Calculated properties

1. ferroelectric o-phase (Pca21) Hf$_{0.5}$Zr$_{0.5}$O$_2$ (001) layer between two grounded O-terminated RuO$_2$ (100) contacts, 8 cation planes thick, ordered alloy, rutile RuO2 strained to fit the film, abrupt single-domain model, polarization counted from cubic fluorite, with 1/2 O removed and 1/2 F added for each outermost cation at its top interface: spin-polarized r²SCAN+rVV10 on geometries relaxed without spin (remark: not checked against measurements; an electrode reconstructed; an energy is sensitive to spin) areal energy difference ΔE/A (polarised up minus polarised down) 0.35 J m⁻²
2. orthorhombic (Pca2_1) Hf$_{0.5}$Zr$_{0.5}$O$_2$(001) ferroelectric capacitor with W(110) electrodes at zero bias, 8 cation planes thick, ordered alloy, bcc W strained to fit the film, abrupt single-domain model, polarization counted from cubic fluorite, with V in place of all the outermost cations and 1/2 O added for each outermost cation at its top interface: PBEsol on r²SCAN+rVV10 geometries (remark: not checked against measurements; an energy is sensitive to spin) areal energy difference ΔE/A (polarised up minus polarised down) -0.71 J m⁻²
3. a shorted capacitor of polar (Pca21) Hf0.5Zr0.5O2 (001) between Mo(110) electrodes, 8 cation planes thick, ordered alloy, bcc Mo strained to fit the film, abrupt single-domain model, polarization counted from cubic fluorite, with Al in place of the metal of the electrode's first plane at its top interface: PBEsol with a finer k-mesh on r²SCAN+rVV10 geometries (remark: not checked against measurements; an electrode reconstructed) areal energy difference ΔE/A (polarised up minus polarised down) 0.39 J m⁻²
4. ferroelectric o-phase (Pca21) Hf$_{0.5}$Zr$_{0.5}$O$_2$ (001) layer between two grounded N-terminated TiN (111) contacts, 8 cation planes thick, ordered alloy, rock-salt TiN strained to fit the film, abrupt single-domain model, polarization counted from cubic fluorite, with 1/2 O removed for each outermost cation at its top interface: PBEsol with a finer k-mesh on r²SCAN+rVV10 geometries (remark: not checked against measurements; an electrode reconstructed) areal energy difference ΔE/A (polarised up minus polarised down) 0.20 J m⁻²